First-principles data

## CdRbSbBr₃Cl₃ in P1
GGA-PBEsol results
average high-frequency dielectric constant: 3.477
n∞ (orientational average): 1.865

## Zn₂LiCsP₂ in P3̄m1
GGA-PBEsol results
remark: doubtful
average high-frequency dielectric constant: 9.753
n∞ (orientational average): 3.123